Within PBEsol ΔSCF on r2SCAN+rVV10 geometries, an N atom (bonded to 2 H, and to 2 Ru of the surface) of intact adsorbed NH2 on clean RuAl(110) (areal coverage of 1.00 per square nanometer) (remark: its lab check passed, but had no case like this) is found to have a core-level N 1s binding energy (from the Fermi level, calibrated to one measured line) of 398.52 eV. Within r2SCAN ΔSCF on r2SCAN+rVV10 geometries, a surface N atom (bonded to H and 3 Al; 0.1 Å above the adsorbate-free surface's top heavy atom) beside reacted acetylacetone (enol) (split into C5H7O2 (on Al and N) and H (on N)) on clean AlN(10-10) (areal coverage of 1.08 per square nanometer) (remark: its lab check passed, but had no case like this; other products may be lower) is found to have a core-level N 1s binding energy (from the vacuum level of the adsorbate-free surface, calibrated to one measured line) of 402.33 eV, a core-level N 1s binding-energy shift (relative to the substrate's own line) of 1.22 eV, an initial-state part of the N 1s shift (relative to the substrate's own line) of 0.51 eV and a final-state (screening) part of the N 1s shift (relative to the substrate's own line) of 0.71 eV. Within PBEsol ΔSCF on r2SCAN+rVV10 geometries, a surface N atom (bonded to H and 2 Si, and to Hf of the adsorbate; donating an H bond to N; 0.9 Å below the adsorbate-free surface's top heavy atom) beside reacted HfBr4 (split into Br3Hf (on N) and Br (on Si)) on amorphous Si3N4 with 4.3 NH2 and 4.3 NH per nm² (coverage 0.86 per nm²) (remark: its lab check passed, but had no case like this; one small patch, and a learned potential made the glass; the surface is metastable, as it has a lower form; other products may be lower) is found to have a core-level N 1s binding energy (from the vacuum level of the adsorbate-free surface, calibrated to one measured line) of 402.15 eV and a core-level N 1s binding-energy shift (relative to the substrate's own line) of 0.98 eV. Within r2SCAN ΔSCF on r2SCAN+rVV10 geometries, an N atom (bonded to 2 C and Si) of gaseous (diethylamino)silane (SiH3(NEt2)) (free gas-phase molecule) is found to have a core-level N 1s binding energy (from the vacuum level, calibrated to one measured line) of 403.96 eV, a core-level N 1s binding-energy shift (relative to N bonded to 3 H in gaseous NH3) of -1.56 eV, an initial-state part of the N 1s shift (relative to N bonded to 3 H in gaseous NH3) of 0.15 eV and a final-state (screening) part of the N 1s shift (relative to N bonded to 3 H in gaseous NH3) of -1.71 eV. Within HSE06 ΔSCF on r2SCAN+rVV10 geometries, an N atom (bonded to 2 C and Ti; one of 2 alike) of intact adsorbed Ti(NMe2)4 on bare amorphous InGaZnO4 substrate (areal coverage of 0.86 per square nanometer) (remark: its lab check passed, but had no case like this; one small patch, and a learned potential made the glass; at best metastable, as a reacted form is lower) is found to have a core-level N 1s binding energy (from the vacuum level of the adsorbate-free surface, calibrated to one measured line) of 403.51 eV. Within r2SCAN ΔSCF on r2SCAN+rVV10 geometries, an N atom (in C9H27N3Sn; bonded to 2 C and Sn) of reacted Sn(iPr)(NMe2)3 (turned into C9H27N3Sn (with H2 from the slab, on O)) on α-cristobalite SiO2(101) with 4.9 single silanols per nm² (coverage 0.61 per nm²) (remark: its lab check passed, but had no case like this; other products may be lower) is found to have a core-level N 1s binding energy (from the vacuum level of the adsorbate-free surface, calibrated to one measured line) of 403.97 eV. An N atom (in C6H18N3Ti; bonded to 2 C and Ti, and to Mo of the surface; one of 2 alike) of the adsorbed product of the step Ti(NMe2)4 → Ti(NMe2)3* + NMe2* on bare Mo(110) (coverage 0.89 per nm²) was studied in r2SCAN ΔSCF on r2SCAN+rVV10 geometries (remark: its lab check passed, but had no case like this; the product may have lower forms), where its core-level N 1s binding energy (from the Fermi level, calibrated to one measured line) equals 398.55 eV. A surface N atom (bonded to 3 Ta, and to Si of the adsorbate; 0.8 Å above the adsorbate-free surface's top heavy atom) beside reacted SiH3(NiPr2) (split into C6H16NSi (on N and Ta) and H (on Ta)) on distorted form of the adsorbate-free c-TaN(100) surface (areal coverage of 0.65 per square nanometer) was studied in RPBE ΔSCF on r2SCAN+rVV10 geometries (remark: its lab check passed, but had no case like this; the thin slab distorts; the surface is metastable, as it has a lower form; the slab is probably too thin, so it may be 0.4 eV off; other products may be lower), where its core-level N 1s binding energy (from the Fermi level, calibrated to one measured line) equals 396.74 eV and its core-level N 1s binding-energy shift (relative to the substrate's own line) equals -1.71 eV. Within PBEsol ΔSCF on r2SCAN+rVV10 geometries, an N atom (in C6H18N3Zr; bonded to 2 C and Zr, and to Zr of the surface; N-C 1.46 to 1.47 Å, N-Zr 2.24 Å, N-surface Zr 2.32 Å) of reacted Zr(NMe2)4 (split into C6H18N3Zr (on O and Zr) and C2H6N (on Zr)) on bare monoclinic ZrO2(-111) (coverage 0.75 per nm²) (remark: its lab check passed, but had no case like this; other products may be lower) is found to have a core-level N 1s binding energy (from the vacuum level of the adsorbate-free surface, calibrated to one measured line) of 403.39 eV. An N atom (in C8H25N4Sn; bonded to 2 C and Sn, and to Hf of the surface; one of 2 alike) of reacted Sn(NMe2)4 (turned into C8H25N4Sn (with H from the slab, on Hf and O)) on hydroxylated monoclinic HfO2(-111), with 2.3 terminal OH and 2.3 bridging OH per nm² (coverage 0.76 per nm²) was studied in PBEsol ΔSCF on r2SCAN+rVV10 geometries (remark: its lab check passed, but had no case like this; other products may be lower), where its core-level N 1s binding energy (from the vacuum level of the adsorbate-free surface, calibrated to one measured line) equals 403.49 eV. Within LAK ΔSCF on r2SCAN geometries, an N atom (bonded to 5 Ti at 2.07 to 2.13 Å; 2.2 Å into the electrode from the electrode's outer plane) in a stack of m-phase ZrO2(010) film between TiN(001) contacts with 5.5 added oxygen atoms per square nanometer (remark: atoms' shifts narrowly missed their lab check; one small model of the interface) is found to have a core-level N 1s binding energy (from the Fermi level, calibrated to one measured line) of 396.73 eV and a core-level N 1s binding-energy shift (relative to the mean line inside the electrode) of -0.39 eV. Within RPBE ΔSCF on r2SCAN+rVV10 geometries, an N atom (bonded to 2 C and Sn, and to Al of the surface; N-C 1.47 Å, N-Sn 2.24 Å, N-surface Al 2.08 Å) of intact adsorbed Sn(NMe2)4 on clean NiAl(110) (areal coverage of 1.08 per square nanometer) (remark: its lab check passed, but had no case like this; partly dissociated, with a bond stretched by over 18%) is found to have a core-level N 1s binding energy (from the Fermi level, calibrated to one measured line) of 398.65 eV. Within r2SCAN ΔSCF on r2SCAN+rVV10 geometries, an N atom (in C6H18HfN3; bonded to 2 C and Hf, and to La of the surface) of the adsorbed product of the step Hf(NMe2)4 → Hf(NMe2)3* + NMe2* on bare (0001)-oriented slab of hexagonal La2O3 (areal coverage of 0.83 per square nanometer) (remark: its lab check passed, but had no case like this; the product may have lower forms; a little less sure, as it converged slowly) is found to have a core-level N 1s binding energy (from the vacuum level of the adsorbate-free surface, calibrated to one measured line) of 402.08 eV. Within PBEsol ΔSCF on r2SCAN+rVV10 geometries, an N atom (in C6H18N3Si; bonded to 2 C and Si, and to Ir of the surface; one of 2 alike) of reacted SiH(NMe2)3 (split into C6H18N3Si (on Ir) and H (on Ir)) on bare Ir(111) surface (areal coverage of 0.98 per square nanometer) (remark: its lab check passed, but had no case like this; other products may be lower) is found to have a core-level N 1s binding energy (from the Fermi level, calibrated to one measured line) of 399.27 eV. Within RPBE ΔSCF on r2SCAN+rVV10 geometries, an N atom (bonded to 2 H and C, and to Ru of the surface; donating an H bond to O) of intact adsorbed BuNH2 on 0.25 ML O(hcp)/Ru(0001)-(2×2) (areal coverage of 0.99 per square nanometer) (remark: its lab check passed, but had no case like this) is found to have a core-level N 1s binding energy (from the Fermi level, calibrated to one measured line) of 399.64 eV. Within PBEsol ΔSCF on r2SCAN+rVV10 geometries, an N atom (bonded to 2 C and Si, and to Ti of the surface; one of 2 alike) of intact adsorbed SiMe2(NMe2)2 on clean TiN(100) (areal coverage of 0.86 per square nanometer) (remark: its lab check passed, but had no case like this; the hole is probably overscreened in this small cell) is found to have a core-level N 1s binding energy (from the Fermi level, calibrated to one measured line) of 400.78 eV and a core-level N 1s binding-energy shift (relative to the substrate's own line) of 3.35 eV.